Simulation summary

Formula  Case  Method  Electron mobility (directional average, 300 K) [cm2/V·s]  Average electron mobility in the strained plane at 300 K [cm2/V·s]  out-of-plane electron mobility at 300 K under in-plane strain [cm2/V·s]  Hole mobility at 300 K averaged over x, y and z [cm2/V·s]  μh (strain-plane average, 300 K) [cm2/V·s]  Hole drift mobility perpendicular to the plane of strain (T = 300 K) [cm2/V·s]  lab value
3C-SiC  -3.6% biaxial strain parallel to (001)  PBEsol on HSE06 bands+SOC  2434  2110  3081  256.4  277.6  214.0  unstrained SiC (3C, F-43m): electron mobility 1000 cm²/(V s) (300 K, Hall mobility), hole mobility 40 cm²/(V s) (300 K, maximum)